Simulation summary

## MgRuO4F [C2/m]
r2SCAN meta-GGA results
F–neighbour distance averaged over the 2 closest atoms: 1.915 Å